Crystal & Space group & Functional & V/N [Å³ per atom] \\
\hline
FrBe2BO3F2 & R32, rhombohedral & mBEEF & 14 \\
CsRbHfCl4Br2 & I-4m2, tetragonal & r2SCAN0 & 32 \\